Calculations on a vacuum-separated Hf₀.₅Zr₀.₅O₂ (011) slab containing 10 cation planes and constructed from the non-centrosymmetric orthorhombic structure (space group Pca2_1) (polarization along the c axis, alternating Hf/Zr layers, bare surfaces) with r2SCAN+rVV10 (remark: not checked against measurements; it may have no barrier to the lower form; only metastable; the k-mesh can miss a band edge) yield an electron affinity of the P+ face measured from the bulk E_C of 0.70 eV and a bulk-based EA of the negatively polarized surface of 3.16 eV.
With one-shot HSE06 on r2SCAN+rVV10 orbitals and geometries, we obtain for a substrate-free ZrO₂ film 5 cation layers thick, cut parallel to the (101) plane of the tetragonal P42/nmc crystal (orientation given in the axes of a 3.6 × 3.6 × 5.2 Å cell, both faces clean) (remark: not checked against measurements; the k-mesh can miss a band edge) an electron affinity from the bulk CBM, averaged over both surfaces of 2.51 eV.
With HSE06 on r2SCAN+rVV10 geometries, we obtain for a substrate-free HfO₂ film 6 cation layers thick, cut parallel to the (001) plane of the tetragonal P42/nmc crystal (orientation given in the axes of a 3.6 × 3.6 × 5.2 Å cell, both faces clean) (remark: not checked against measurements; the k-mesh can miss a band edge) an electron affinity from the bulk CBM, averaged over both surfaces of 2.79 eV.